BeAlB (F-43m, no. 216), temperature: 300; Boltzmann equation in r²SCAN; average phonon broadening relative to mode frequency at room temperature from the BTE with the r2SCAN functional: 1.41 %; ratio of coherence conductivity κc to total lattice thermal conductivity κL at room temperature (BTE with the r2SCAN functional): 1.40 %
KIn3Se4 (I422), temperature: 300; Boltzmann equation in r²SCAN+rVV10; average phonon broadening relative to mode frequency at room temperature from the BTE with the r2SCAN functional: 25.50 %
lithium chromium oxide (Pnma, no. 62), temperature: 300, grain: 20; Boltzmann equation in r²SCAN+rVV10; average phonon broadening relative to mode frequency at room temperature from the BTE with the r2SCAN functional: 1.04 %; ratio of coherence conductivity κc to total lattice thermal conductivity κL at room temperature (BTE with the r2SCAN functional): 2.63 %
Ag2MgGeTe4 (R-3m, no. 166); Boltzmann equation in r²SCAN+rVV10; average phonon broadening relative to mode frequency at room temperature from the BTE with the r2SCAN functional: 8.21 %